Calculated properties

OH-terminated amorphous SiO$_{2}$ (4.1 OH nm⁻²), reaction O-H* + RuO4 → O-RuO3(OH)* at a full inhibitor layer of CF3COOH (bound by CF3COOH + OH* → C2O2F3* + H2O; 3.4 per nm²), 1.45 nm² surface unit cell, gas-phase pressure of 10 Pa by transition-state theory on HSE06-D3(BJ)//r2SCAN+rVV10 (remark: not checked against measurements; one patch of a glass that a learned potential made; the product can fall back, so it assumes a further step that takes 1 s; the slab has a lower form; with estimated vibrations) => log10 of the net turnover frequency in s⁻¹ at 150 °C, neglecting competing reactions -32.4, log10 of the net turnover frequency in s⁻¹ at 250 °C, neglecting competing reactions -28.6, log10 of the net turnover frequency in s⁻¹ at 350 °C, neglecting competing reactions -25.9
gaseous MnCl(CO)2⁺, cation of: dicarbonylchloromanganese by ωB97M-V//ωB97X-D3(BJ) => ground-state 2S + 1 value 6